First-principles data

Calculations on Li on Mg's site next to Li on Mg's site in MgO in Fm-3m (charge 0, spin 1, about D2h symmetry, nucleus: O with 4 Mg at 2.09 to 2.12 Å and 2 Li at 2.38 to 2.39 Å, with the most spin, mean of 2 alike) with hybrid DFT (HSE06) (remark: HSE06, which gave the structure, may spread the hole too far) yield an oxygen-17 hyperfine interaction tensor eigenvalue closest to zero of 37.3 MHz, a ¹⁷O HFC principal value A_ii (second largest in magnitude) of 37.4 MHz, an oxygen-17 hyperfine interaction tensor eigenvalue farthest from zero of -129 MHz and a core-polarization contribution to the ¹⁷O isotropic hyperfine coupling constant of 46.4 MHz.
Calculations on the Zr–Cu complex (Zr_Hf–Cu_i) in monoclinic hafnia in P21/c (charge +2, spin 1/2, about C1 symmetry, nucleus: O with 1 Cu at 1.91 Å, 2 Hf at 2.15 to 2.18 Å and 1 Zr at 2.23 Å, 1.91 Å from the atom with the most spin) with hybrid DFT (HSE06) yield an oxygen-17 hyperfine interaction tensor eigenvalue closest to zero of -23.6 MHz, a ¹⁷O HFC principal value A_ii (second largest in magnitude) of -23.9 MHz, an oxygen-17 hyperfine interaction tensor eigenvalue farthest from zero of -72.6 MHz and a core-polarization contribution to the ¹⁷O isotropic hyperfine coupling constant of 12.9 MHz.
Calculations on Mn on Hf's site in HfSiO4 in I41/amd (charge -2, spin 5/2, about D2d symmetry, nucleus: O with 1 Si at 1.63 Å and 2 Hf at 2.07 to 2.33 Å, 4.57 Å from the atom with the most spin, mean of 4 alike) with hybrid DFT (HSE06) yield an oxygen-17 hyperfine interaction tensor eigenvalue closest to zero of -0.25 MHz, a ¹⁷O HFC principal value A_ii (second largest in magnitude) of -0.26 MHz, an oxygen-17 hyperfine interaction tensor eigenvalue farthest from zero of -0.66 MHz and a core-polarization contribution to the ¹⁷O isotropic hyperfine coupling constant of 0.02 MHz.
Calculations on an Ag dopant on a Ga site in β-gallium(III) oxide in C2/m (charge 0, spin 1, on the Ga site with 6 O at a mean 2.00 Å, about Cs symmetry, nucleus: O with 3 Ga at 1.86 to 2.05 Å and 1 Ag at 2.18 Å, 2.18 Å from the atom with the most spin, mean of 2 alike) with hybrid DFT (HSE06) yield an oxygen-17 hyperfine interaction tensor eigenvalue closest to zero of -15.3 MHz, a ¹⁷O HFC principal value A_ii (second largest in magnitude) of -15.3 MHz, an oxygen-17 hyperfine interaction tensor eigenvalue farthest from zero of -54.9 MHz and a core-polarization contribution to the ¹⁷O isotropic hyperfine coupling constant of 10.8 MHz.
Calculations on the La–Sc complex (La_Zr–Sc_Hf) in ordered Hf0.5Zr0.5O2 in Pc (polar orthorhombic phase, Hf and Zr in alternate (001) planes, charge -1, spin 1/2, about C1 symmetry, nucleus: O with 1 Zr at 2.11 Å, 2 Hf at 2.13 to 2.25 Å and 1 La at 2.46 Å, 4.68 Å from the atom with the most spin) with hybrid DFT (HSE06) (remark: this charge is never the stable one) yield an oxygen-17 hyperfine interaction tensor eigenvalue closest to zero of -0.97 MHz, a ¹⁷O HFC principal value A_ii (second largest in magnitude) of -0.98 MHz, an oxygen-17 hyperfine interaction tensor eigenvalue farthest from zero of -8.16 MHz and a core-polarization contribution to the ¹⁷O isotropic hyperfine coupling constant of 1.99 MHz.
Calculations on the Ge–N complex (Ge_Y–N_O) in bixbyite yttria (charge +1, spin 1/2, on the Y site with 6 O at a mean 2.28 Å, about C1 symmetry, nucleus: O with 4 Y at 2.25 to 2.32 Å, 3.12 Å from the atom with the most spin) with hybrid DFT (HSE06) yield an oxygen-17 hyperfine interaction tensor eigenvalue closest to zero of 0.00 MHz, a ¹⁷O HFC principal value A_ii (second largest in magnitude) of -0.07 MHz, an oxygen-17 hyperfine interaction tensor eigenvalue farthest from zero of -5.14 MHz and a core-polarization contribution to the ¹⁷O isotropic hyperfine coupling constant of 1.22 MHz.
Calculations on a Mo dopant on a Ti site in rutile (titanium dioxide) (charge +1, spin 1/2, about Cs symmetry, nucleus: O with 1 Mo at 1.79 Å and 2 Ti at 2.15 Å, 1.79 Å from the atom with the most spin) with hybrid DFT (HSE06) (remark: its structure isn't quite that of the measured centre) yield an oxygen-17 hyperfine interaction tensor eigenvalue closest to zero of 0.74 MHz, a ¹⁷O HFC principal value A_ii (second largest in magnitude) of 4.94 MHz, an oxygen-17 hyperfine interaction tensor eigenvalue farthest from zero of 10.2 MHz and a core-polarization contribution to the ¹⁷O isotropic hyperfine coupling constant of -5.23 MHz.
Calculations on the C–Si complex (C_Al–Si_Al) in α-aluminum oxide (charge -1, spin 1/2, about C1 symmetry, nucleus: O with 1 Si at 1.63 Å and 2 Al at 1.84 to 1.85 Å, 2.48 Å from the atom with the most spin) with hybrid DFT (HSE06) yield an oxygen-17 hyperfine interaction tensor eigenvalue closest to zero of -4.42 MHz, a ¹⁷O HFC principal value A_ii (second largest in magnitude) of -4.52 MHz, an oxygen-17 hyperfine interaction tensor eigenvalue farthest from zero of -15.5 MHz and a core-polarization contribution to the ¹⁷O isotropic hyperfine coupling constant of 2.61 MHz.
With hybrid DFT (HSE06), we obtain for the B–C complex (B_Si–C_N) in sinoite (disilicon dinitride oxide) (charge -1, spin 1/2, about C1 symmetry, nucleus: O with 2 Si at 1.62 to 1.64 Å, 2.8 Å from the atom with the most spin) an oxygen-17 hyperfine interaction tensor eigenvalue closest to zero of -18.6 MHz, a ¹⁷O HFC principal value A_ii (second largest in magnitude) of -18.7 MHz, an oxygen-17 hyperfine interaction tensor eigenvalue farthest from zero of -27.0 MHz and a core-polarization contribution to the ¹⁷O isotropic hyperfine coupling constant of 1.72 MHz.
Calculations on the Ge–Y complex (Ge_Zr–Y_Zr) in monoclinic zirconium dioxide (charge 0, spin 1/2, about C1 symmetry, nucleus: O with 3 Zr at 2.05 to 2.17 Å, 2.74 Å from the atom with the most spin) with hybrid DFT (HSE06) (remark: a lower, rearranged state exists) yield an oxygen-17 hyperfine interaction tensor eigenvalue closest to zero of 0.31 MHz, a ¹⁷O HFC principal value A_ii (second largest in magnitude) of 0.36 MHz, an oxygen-17 hyperfine interaction tensor eigenvalue farthest from zero of -8.96 MHz and a core-polarization contribution to the ¹⁷O isotropic hyperfine coupling constant of 2.43 MHz.
With hybrid DFT (HSE06), we obtain for F on O's site next to N on O's site in ZrSiO4 in I41/amd (charge -1, spin 1/2, about Cs symmetry, nucleus: O with 1 Si at 1.61 Å and 2 Zr at 2.15 to 2.18 Å, 2.15 Å from the atom with the most spin) (remark: this charge is never the stable one) an oxygen-17 hyperfine interaction tensor eigenvalue closest to zero of 2.23 MHz, a ¹⁷O HFC principal value A_ii (second largest in magnitude) of 8.84 MHz, an oxygen-17 hyperfine interaction tensor eigenvalue farthest from zero of 9.24 MHz and a core-polarization contribution to the ¹⁷O isotropic hyperfine coupling constant of 0.87 MHz.
With hybrid DFT (HSE06), we obtain for Zn on Ga's site next to a vacancy of O in InGaZnO4 in P2/m (Ga and Zn ordered in rows, charge 0, spin 1/2, on the O site with 2 Ga and 2 Zn at a mean 1.99 Å, about Cs symmetry, nucleus: O with 2 Ga at 1.87 to 1.95 Å and 2 Zn at 2.05 to 2.21 Å, 2.21 Å from the atom with the most spin, mean of 2 alike) (remark: this charge is never the stable one) an oxygen-17 hyperfine interaction tensor eigenvalue closest to zero of -51.8 MHz, a ¹⁷O HFC principal value A_ii (second largest in magnitude) of -52.2 MHz, an oxygen-17 hyperfine interaction tensor eigenvalue farthest from zero of -68.0 MHz and a core-polarization contribution to the ¹⁷O isotropic hyperfine coupling constant of 3.16 MHz.